{"formula": "Ta2Nb2AsN3", "sg": "Pmm2", "xc": "GGA-PBEsol", "atomic volume [A^3/atom]": 12.2}
{"formula": "Rb4SSe", "sg": "P4/mmm", "xc": "PET-MAD-S 1.6 (machine-learned potential)", "atomic volume [A^3/atom]": 41.0}
{"formula": "SnSi3", "sg": "Cmcm", "xc": "GFN1-xTB (tight binding)", "atomic volume [A^3/atom]": 23.8}
{"formula": "Sc5Te", "sg": "P4/mmm", "xc": "r2SCAN meta-GGA", "atomic volume [A^3/atom]": 24.0}
{"formula": "Pb4Se3S5", "sg": "Cm", "xc": "GGA-PBEsol", "average DOS within approximately ±0.4 eV of the Fermi level [states/eV per atom]": 0.451, "highest phonon frequency at q = 0 for the cell used in the calculation [cm-1]": 250.9, "enthalpy of mixing ΔH_mix from the Fd-3m end members PbS2 and PbSe2 [meV per atom]": 2.127}
{"formula": "CNH6F", "sg": "R3m", "case": "+1.5% biaxial (0001) strain at constant perpendicular cell length", "xc": "DFT-LDA", "strain energy per atom [meV per atom]": 0.487, "half-trace of the in-plane stress tensor (compression negative) [GPa]": 1.315}
{"formula": "Ge13C", "sg": "I-4m2", "case": "under biaxial strain of -2% in the (001) plane", "xc": "r2SCAN meta-GGA", "a-axis length [angstrom]": 3.827, "unit cell dimension c [angstrom]": 39.31, "ρ [g/cm3]": 5.516, "nearest-neighbor distance averaged over all atoms [angstrom]": 2.358, "shortest C–neighbor distance in the first coordination shell [angstrom]": 2.179, "largest C–ligand distance in the first coordination shell [angstrom]": 2.179}
{"formula": "ScAuTe2", "sg": "R-3m", "xc": "r2SCAN meta-GGA", "remark": "without LO-TO splitting", "ω_max(Γ) [cm-1]": 250}
{"formula": "Ag4Pd4Ge", "sg": "I4/mmm", "xc": "GGA-PBEsol", "lowest zone-center optical phonon frequency (negative if imaginary) [cm-1]": 89.85}
{"formula": "ScAuGe", "sg": "F-43m", "case": "+1.6% uniaxial strain along [111], other dimensions held", "xc": "HSE06 hybrid DFT", "theoretical direct band gap [eV]": 1.076}
{"formula": "RbClF", "sg": "I4/mmm", "xc": "GGA-PBEsol", "remark": "without LO-TO splitting", "ω_max(Γ) [cm-1]": 424}
{"formula": "NaLi3Te2", "sg": "P-4m2", "xc": "r2SCAN meta-GGA", "theoretical E_gap [eV]": 3.05}
{"formula": "Ca6PtAg", "sg": "Amm2", "case": "[010] axis strained uniaxially by +1.5%", "xc": "r2SCAN meta-GGA", "remark": "without LO-TO splitting", "ω_max(Γ) [cm-1]": 197}
{"formula": "Na2ThAs2", "sg": "P-3m1", "xc": "PBEsol+SOC", "atomic volume [A^3/atom]": 25.8}
{"formula": "beta-cristobalite SiO2", "sg": "I-42d", "xc": "GGA-PBEsol", "lowest zone-center optical phonon frequency (negative if imaginary) [cm-1]": 126.1, "mean κ_lat (T = 300 K) [W/(m K)]": 8.520, "κ_lat ⊥ c at 300 K [W/(m K)]": 8.689, "c-axis lattice thermal conductivity at 300 K [W/(m K)]": 8.183, "orientation-averaged phonon thermal conductivity at 300 K for isotopically pure material [W/(m K)]": 8.533, "expt.": "SiO2 (amorphous, fused quartz glass): thermal conductivity 1.4 W/(m K); SiO2 (phase not stated): thermal conductivity 6.21 W/(m K) (single crystal, in the basal plane, 300 K); SiO2 (quartz, P3121): thermal conductivity 11.1 W/(m K) (single crystal, along c, 311 K, natural mineral)"}
{"formula": "HfTi3Ga2", "sg": "P-3m1", "xc": "MACE-MPA-0 (machine-learned potential)", "lowest zone-center optical phonon frequency (negative if imaginary) [cm-1]": 86.26}
{"formula": "SnGe7", "sg": "I-42m", "xc": "WC", "E_f [eV/atom]": 0.02}
{"formula": "Ni3In2Au", "sg": "P6/mmm", "xc": "MACE-MPA-0 (machine-learned potential)", "C44 [GPa]": 35.38, "νH": 0.330, "longitudinal wave speed cL in a polycrystal [km/s]": 4.007, "transverse wave speed cT in a polycrystalline solid [km/s]": 2.020, "elastic-constant Debye temperature TD [K]": 261.1}
{"formula": "K2MgGeO4", "sg": "I-4", "xc": "AFQMC", "atomization energy per atom [eV/atom]": 4.547}
{"formula": "NaTlS", "sg": "P3m1", "xc": "DFT-LDA", "E_f [eV/atom]": -0.70}
{"formula": "CdZnAl4O8", "sg": "R3m", "xc": "PET-MAD-S 1.6 (machine-learned potential)", "remark": "without LO-TO splitting", "ω_max(Γ) [cm-1]": 836}
{"formula": "MnSi2", "sg": "P6_422", "xc": "DFT-LDA", "atomic volume [A^3/atom]": 11.3}
{"formula": "MgRuGa", "sg": "Pmmm", "case": "+2.4% biaxial (100) strain at constant perpendicular cell length", "xc": "HSE06 hybrid DFT", "lowest zone-center optical phonon frequency (negative if imaginary) [cm-1]": 139.7}
{"formula": "Mg4IrCu", "sg": "I422", "case": "under an applied pressure of 10 GPa", "xc": "vdW-DF3-opt2", "atomic volume [A^3/atom]": 16.1}